Computed values

* Mg2GeSiN4 (No. 7): optB88-vdW directionally averaged hole effective mass (harmonic mean) 1.596 m₀
* beta-MoGe2 (I4/mmm), Bi substituting for Ge, 1 in 18: DFT-PBEsol DOS within ~0.4 eV of E_F 0.299 states/eV per atom
* HfZr2TiN4 (Pmm2), neutral N vacancy (site 2 of 4), 32-atom cell: DFT-r2SCAN DOS within ~0.4 eV of E_F 0.374 states/eV per atom
* SnSi2 (P3m1): DFT-PBE lattice parameter a 4.148 angstrom, unit cell dimension c 10.18 angstrom